First-principles data

We ran r²SCAN on Ga$_{4}$PN$_{3}$ in P6$_{3}$mc and found that its maximum phonon frequency at Γ (simulation cell) is 629.8 cm-1 and its ΔE$_{mix}$ vs. P63mc GaN and P63mc GaP is 165.0 meV per atom.
When AlGaP2Te6Se2 in P1 is calculated with HSE, the maximum phonon frequency at Γ (simulation cell) is 420.6 cm-1 and the ΔE$_{mix}$ vs. P1 AlPTe$_{3}$Se and P1 GaPTe$_{3}$Se is -0.012 meV per atom.
When Rb$_{2}$VF$_{4}$ (rubidium vanadium fluoride) in I4/mmm (-0.5% biaxial strain in the (001) plane) is calculated with MACE-MPA-0+D3(BJ) (machine-learned potential), the maximum phonon frequency at Γ (simulation cell) is 482.9 cm-1, the energy difference ΔE with respect to the unstrained lattice is 0.320 meV per atom and the average of the two in-plane principal stresses (tension taken as positive) is -0.586 GPa.
We ran r²SCAN on Sb$_{2}$ScAlO$_{6}$ in R3m and found that its maximum phonon frequency at Γ (simulation cell) is 760.3 cm-1 and its ΔE$_{mix}$ vs. R3m SbAlO$_{3}$ and R3m SbScO$_{3}$ is 13.10 meV per atom.
When InScAlN$_{3}$ (indium scandium aluminum nitride) in C2/m is calculated with r²SCAN, the maximum phonon frequency at Γ (simulation cell) is 679.5 cm-1.
When La$_{2}$Pt$_{2}$Zn intermetallic in C2/m is calculated with PET-OMat-S (machine-learned potential), the maximum phonon frequency at Γ (simulation cell) is 161.1 cm-1.
When SrMnSn intermetallic in P4/nmm is calculated with r2SCAN+rVV10, the maximum phonon frequency at Γ (simulation cell) is 194.6 cm-1 and the largest on-site spin moment is 4.321 Bohr magnetons.
We ran r²SCAN on RbKSr2Sb2 in P4mm and found that its maximum phonon frequency at Γ (simulation cell) is 154.7 cm-1.
We ran PET-OMAD-S (machine-learned potential) on AlInTe$_{2}$ (aluminum indium telluride) in P4/mmm and found that its maximum phonon frequency at Γ (simulation cell) is 145.9 cm-1 and its ΔE$_{mix}$ vs. Fm$\bar{3}$m InTe and Fm$\bar{3}$m AlTe is 36.55 meV per atom.
We ran PET-MAD-S 1.6 (machine-learned potential) on MoW$_{2}$B$_{6}$ (molybdenum tungsten boride) in R$\bar{3}$m (remark: doubtful: the cells may differ in a second way, such as a distortion that only some of them made, so their differences needn't come from the stated change) and found that its maximum phonon frequency at Γ (simulation cell) is 838.8 cm-1.
We ran GGA-PBEsol on B$_{2}$AsP in P$\bar{4}$m2 and found that its maximum phonon frequency at Γ (simulation cell) is 767.4 cm-1 and its ΔE$_{mix}$ vs. F$\bar{4}$3m BP and F$\bar{4}$3m BAs is 15.56 meV per atom.
When Sc2Li in P21/m is calculated with SevenNet-l3i5 (machine-learned potential), the maximum phonon frequency at Γ (simulation cell) is 339.4 cm-1.
We ran r²SCAN on GeSi3 in C2/m and found that its maximum phonon frequency at Γ (simulation cell) is 507.4 cm-1.
We ran r²SCAN on Cu2SnSTe2 in Cmc21 and found that its maximum phonon frequency at Γ (simulation cell) is 272.7 cm-1.
When CuHg2As2O8 in P-1 is calculated with r²SCAN, the maximum phonon frequency at Γ (simulation cell) is 829.8 cm-1 and the largest on-site spin moment is 0.683 Bohr magnetons.
We ran r²SCAN on LiGaSTe in Cc and found that its maximum phonon frequency at Γ (simulation cell) is 366.8 cm-1.
We ran PET-OMat-S (machine-learned potential) on Ta$_{4}$Zr$_{3}$TiSi$_{4}$ (tantalum zirconium titanium silicide) in C2/m and found that its maximum phonon frequency at Γ (simulation cell) is 385.1 cm-1 and its ΔE$_{mix}$ vs. I4/mmm TaTiSi and I4/mmm TaZrSi is 8.847 meV per atom.
We ran r2SCAN+D3(BJ)-ATM on Na$_{2}$ZrCl$_{6}$ (sodium zirconium chloride) in I4/m and found that its maximum phonon frequency at Γ (simulation cell) is 339.5 cm-1.
When LiTaO3 in Pm-3m is calculated with r2SCAN+D3(BJ), the maximum phonon frequency at Γ (simulation cell) is 1016 cm-1.
When WGe$_{2}$ (tungsten germanide) in P6$_{2}$22 is calculated with SevenNet-0 (machine-learned potential), the maximum phonon frequency at Γ (simulation cell) is 207.7 cm-1.
We ran GGA-PBEsol on Ga$_{2}$InAsSb$_{2}$ in Imm2 and found that its maximum phonon frequency at Γ (simulation cell) is 226.1 cm-1.
We ran MACE-MPA-0 (machine-learned potential) on Pt$_{2}$Co$_{5}$NiGe$_{4}$ (platinum cobalt nickel germanide) in Fmm2 and found that its maximum phonon frequency at Γ (simulation cell) is 308.2 cm-1 and its ΔE$_{mix}$ vs. P4mm PtNi$_{3}$Ge$_{2}$ and P4mm PtCo$_{3}$Ge$_{2}$ is 0.876 meV per atom.
When HfZr$_{2}$S$_{6}$ (hafnium zirconium sulfide) in P$\bar{3}$1m is calculated with r2SCAN+D3(BJ), the maximum phonon frequency at Γ (simulation cell) is 328.8 cm-1.
We ran N12 on Al3InN4 in P-43m and found that its maximum phonon frequency at Γ (simulation cell) is 694.7 cm-1 and its ΔE$_{mix}$ vs. F$\bar{4}$3m AlN and F$\bar{4}$3m InN is 64.35 meV per atom.
When Ni$_{3}$PdIn$_{8}$ intermetallic in Pm$\bar{3}$m is calculated with HSE, the maximum phonon frequency at Γ (simulation cell) is 187.0 cm-1 and the ΔE$_{mix}$ vs. Fm$\bar{3}$m PdIn$_{2}$ and Fm$\bar{3}$m NiIn$_{2}$ is 3.829 meV per atom.
When CsNaMg$_{2}$As$_{2}$ (cesium sodium magnesium arsenide) in P4mm is calculated with GGA-PBEsol, the maximum phonon frequency at Γ (simulation cell) is 341.5 cm-1.
When La2Cr4SiGe3C2 in I4mm is calculated with r²SCAN (remark: doubtful: the cells may be in different spin or electronic states, so their differences needn't come from the stated change), the maximum phonon frequency at Γ (simulation cell) is 586.0 cm-1.
We ran PET-OMat-S (machine-learned potential) on FeTe (iron telluride) in P6$_{3}$/mmc and found that its maximum phonon frequency at Γ (simulation cell) is 193.0 cm-1.
When MgBeSe$_{2}$ (magnesium beryllium selenide) in Pmc2$_{1}$ is calculated with GGA-PBEsol, the maximum phonon frequency at Γ (simulation cell) is 518.4 cm-1 and the ΔE$_{mix}$ vs. P63mc MgSe and P63mc BeSe is 51.44 meV per atom.
When CsK$_{3}$H$_{4}$S$_{4}$ in R3m is calculated with GGA-PBEsol, the maximum phonon frequency at Γ (simulation cell) is 2566 cm-1 and the ΔE$_{mix}$ vs. R3m KHS and R3m CsHS is 19.42 meV per atom.
We ran MACE-MPA-0 (machine-learned potential) on B$_{2}$NAs in Pmn2$_{1}$ (remark: doubtful: it relaxed to a cell whose proportions differ from the given one's by over 8%) and found that its maximum phonon frequency at Γ (simulation cell) is 819.1 cm-1.
When CuAgZnSnS$_{4}$ in I$\bar{4}$ is calculated with r²SCAN, the maximum phonon frequency at Γ (simulation cell) is 334.7 cm-1 and the ΔE$_{mix}$ vs. I$\bar{4}$2m Cu$_{2}$ZnSnS$_{4}$ and I$\bar{4}$2m Ag$_{2}$ZnSnS$_{4}$ is 5.884 meV per atom.